(CH₃)₂NNH₂* → N(CH₃)₂* + NH₂* step on acac-precovered Ru(0001) (2.5 acac nm⁻²), 1.59 nm² cell, acac: acetylacetonate | r2SCAN+rVV10//rev-vdW-DF2 (remark: the same calculation in rev-vdW-DF2 missed its lab check on clean surfaces' barriers) | forward activation barrier from the adsorbed reactant: 0.52 eV
reaction SiH2Cl2* → SiHCl2* + H* on Si-terminated PtSi(011) (axes b < a < c) precovered with 4.4 PF3 per nm², A = 1.58 nm² | r2SCAN+rVV10//rev-vdW-DF2 (remark: the same calculation in rev-vdW-DF2 missed its lab check on clean surfaces' barriers; the layer has a lower arrangement that the search missed; the barrier may be too high, as the path starts above the reactants' lowest state; the layer rearranges into a higher form than its reference, and a lower one may exist; the search may have missed a lower arrangement of the layer) | forward activation barrier from the adsorbed reactant: 0.78 eV | TS energy vs. gas-phase reactant: 0.49 eV | ΔEa,app (covered − clean), with gas-phase reference states: 0.59 eV
the reaction MoCp2Cl2* → MoCp2Cl* + Cl* on Mo(110) precovered with 11.4 Si per nm², 1.75 nm² cell | RPBE//rev-vdW-DF2 (remark: the surface itself rearranges; the reactant is unbound in this method, so this means little) | forward activation barrier from the adsorbed reactant: 0.02 eV
AlCl₃(ads) → AlCl₂(ads) + Cl(ads) on Al₃Ta(110) (Al termination, Br precoverage 7.2 nm⁻²), A = 1.4 nm² | optB88-vdW//rev-vdW-DF2 (remark: the same calculation in rev-vdW-DF2 missed its lab check on clean surfaces' barriers; the surface itself rearranges; the layer has a lower arrangement that the search missed; may include a further rebuilding of the surface) | forward activation barrier from the adsorbed reactant: 0.84 eV
the reaction Sc(acac)3* → Sc(CH3C(O)CHC(CH2)O)(acac)2* + H* on Al/Sc-terminated Al3Sc(111) precovered with 6.9 H per nm², 2.03 nm² cell, acac: acetylacetonate | optB88-vdW//rev-vdW-DF2 (remark: the same calculation in rev-vdW-DF2 missed its lab check on clean surfaces' barriers; the search may have missed a lower arrangement of the layer) | forward activation barrier from the adsorbed reactant: 0.98 eV | ΔEa,app (covered − clean), with gas-phase reference states: 0.89 eV
the reaction Rh(acac)(cod)* → Rh(cyclo[CH2CH2CHCHCH2CHCHCH])(acac)* + H* on Rh(111) precovered with 5.7 CO per nm², 1.57 nm² cell, acac: acetylacetonate, cod: 1,5-cyclooctadiene | r2SCAN+rVV10//rev-vdW-DF2 (remark: the same calculation in rev-vdW-DF2 missed its lab check on clean surfaces' barriers; the slab's lower magnetic state isn't used) | forward activation barrier from the adsorbed reactant: 0.70 eV | ΔEa,app (covered − clean), with gas-phase reference states: -0.38 eV
splitting of adsorbed Ta(CH₃)(NH₃)Cl₂ into adsorbed Ta(CH₃)(NH₂)Cl₂ and one hydrogen adatom on the nitrogen-terminated (10-11) plane of epsilon-phase TaN | RPBE//rev-vdW-DF2 | forward activation barrier from the adsorbed reactant: 0.98 eV
reaction AlI3* → AlI2* + I* on Al-terminated θ-CuAl2(001) precovered with 2.2 Me-amd per nm², 1.83 nm² cell, Me-amd: N,N'-dimethylacetamidinate | optB88-vdW//rev-vdW-DF2 (remark: the same calculation in rev-vdW-DF2 missed its lab check on clean surfaces' barriers; the layer rearranges into a higher form than its reference, and a lower one may exist; the layer has a lower arrangement that the search missed) | forward activation barrier from the adsorbed reactant: 0.45 eV
reaction Ir(CH2CHCHCH2)(Cp)* → Ir(Cp)* + CH2CHCHCH2* on Ir(100) | rev-vdW-DF2 (remark: this method missed its lab check; the path may rise further; only an estimate, as no saddle converged) | forward activation barrier from the adsorbed reactant: 1.67 eV | TS energy vs. gas-phase reactant: 0.18 eV
dissociation of adsorbed CoCl₂ into adsorbed CoCl and adsorbed Cl on the Si-terminated (111) surface of CoSi₂ precovered with 9.0 Cl per nm², A = 1.12 nm² | rev-vdW-DF2 (remark: this method missed its lab check on clean surfaces' barriers; the surface itself rearranges; the layer rearranges into a higher form than its reference, and a lower one may exist; an adsorbed state may be short-lived; the saddle has no imaginary mode on a rigid slab; may include a further rebuilding of the surface; the saddle is mainly another motion than the bond's breaking) | forward activation barrier from the adsorbed reactant: 0.60 eV
reaction Ru(acac)2(CO)2* → Ru(acac)2(CO)* + CO* on Al-terminated RuAl(100), acac: acetylacetonate | rev-vdW-DF2 (remark: this method missed its lab check; the barrier may be far too high, as the path may not begin at the reactant's lowest pose) | forward activation barrier from the adsorbed reactant: 2.31 eV
surface reaction Ti(C₆H₆)₂(ad) → Ti(C₆H₆)(ad) + C₆H₆(ad) on Si-terminated TiSi₂(021) (C49 phase, axis order a < c < b) | optB88-vdW//rev-vdW-DF2 (remark: the same calculation in rev-vdW-DF2 missed its lab check; the path may rise further; only an estimate, as no saddle converged) | forward activation barrier from the adsorbed reactant: 0.21 eV | TS energy vs. gas-phase reactant: -0.80 eV
the reaction CCCC* → 2 C2* on Sc/Si-terminated ScSi(010) (axes c < a < b) | RPBE//rev-vdW-DF2 | forward activation barrier from the adsorbed reactant: 1.05 eV
the reaction Me-amd* → CH3CNCH3* + CH3N* on Al-terminated NiAl(100), Me-amd: N,N'-dimethylacetamidinate | rev-vdW-DF2 (remark: this method missed its lab check) | forward activation barrier from the adsorbed reactant: 0.28 eV
Co(CO)₃(NO)* dissociation to Co(CO)₃* and NO* on Co–Si-terminated CoSi(100) with an adlayer of 20.5 Co atoms nm⁻², A = 1.17 nm² | rev-vdW-DF2 (remark: this method missed its lab check on clean surfaces' barriers; an adsorbed state may be short-lived; it may split as it lands) | forward activation barrier from the adsorbed reactant: 0.21 eV
the reaction cyclo[CH(SiH3)CHCHCHCH]* → (Cp)* + SiH3* on Si-terminated Mo5Si3(110) | rev-vdW-DF2 (remark: this method missed its lab check; it probably has a faster way to split) | forward activation barrier from the adsorbed reactant: 1.12 eV | TS energy vs. gas-phase reactant: -0.65 eV
the reaction SiH2Br2* → SiH2Br* + Br* on Si-terminated ZrSi2(021) (axes c < a < b) | r2SCAN+rVV10//rev-vdW-DF2 (remark: the same calculation in rev-vdW-DF2 missed its lab check; the saddle is mainly another motion than the bond's breaking) | forward activation barrier from the adsorbed reactant: 0.21 eV | TS energy vs. gas-phase reactant: -0.32 eV
the reaction NiCp(NO)* → Ni(Cp)* + NO* on Ni-terminated δ-Ni2Si(100) (axes b < a < c) precovered with 13.4 Si per nm², 1.05 nm² cell | optB88-vdW//rev-vdW-DF2 (remark: the same calculation in rev-vdW-DF2 missed its lab check on clean surfaces' barriers; an adsorbed state may be short-lived) | forward activation barrier from the adsorbed reactant: 0.66 eV
the reaction SiIOH* → OH* + SiI* on Si-terminated tetragonal MoSi2(112) | r2SCAN+rVV10//rev-vdW-DF2 (remark: the same calculation in rev-vdW-DF2 missed its lab check) | forward activation barrier from the adsorbed reactant: 0.46 eV
CH₃CH(CH₃)NH₂(ads) → CH₃CH(CH₃)NH(ads) + H(ads) on Al/Cu-terminated η2-CuAl(001) in the b < c < a axis setting | r2SCAN+rVV10//rev-vdW-DF2 (remark: the same calculation in rev-vdW-DF2 missed its lab check) | forward activation barrier from the adsorbed reactant: 1.26 eV | TS energy vs. gas-phase reactant: -0.28 eV
COH(ads) → CO(ads) + H(ads) on the Pt(111) surface | rev-vdW-DF2 (remark: this method missed its lab check) | forward activation barrier from the adsorbed reactant: 0.95 eV
reaction AlH3(N(CH3)3)* → AlH2(N(CH3)3)* + H* on Al/Ir-terminated IrAl(110) precovered with 2.9 CH2CHCH2 per nm², A = 1.02 nm² | RPBE//rev-vdW-DF2 (remark: a bond is so stretched that an adsorbate may be little more than its pieces; only an estimate, as no saddle converged) | forward activation barrier from the adsorbed reactant: 0.42 eV
reaction Al(EtCp)Cl2* → Al(EtCp)Cl* + Cl* on Al-terminated Ni2Al3(10-11) | rev-vdW-DF2 (remark: this method missed its lab check) | forward activation barrier from the adsorbed reactant: 0.22 eV | TS energy vs. gas-phase reactant: -2.29 eV
dissociation of SiHCl₃* into SiHCl₂* and Cl* on the Si-terminated TaSi₂(10-12) surface precovered with 11.8 Si atoms/nm², A = 1.53 nm² | rev-vdW-DF2 (remark: this method missed its lab check on clean surfaces' barriers) | forward activation barrier from the adsorbed reactant: 0.57 eV | activation barrier for the back reaction starting from separately adsorbed products: 1.64 eV | TS energy vs. gas-phase reactant: 0.08 eV